Computed values

At the r2SCAN level, an O vacancy with added F near the interface of amorphous Al2O3 on amorphous SiO2 (1.7 Å into the amorphous SiO2 from interface 1) (remark: one site in one model; one charge is only metastable; the same calculation in HSE06 missed its lab check) shows a transition level above valence band of amorphous Al2O3 (+1/0) of 4.96 eV.
According to RPBE//rev-vdW-DF2, the reaction MoCl5* → MoCl4* + Cl* on Mo(110) precovered with 5.3 CO per nm² (1.12 nm² cell) (remark: an adsorbed state may be short-lived; it may split as it lands) has an activation barrier from the adsorbed reactant of 0.24 eV.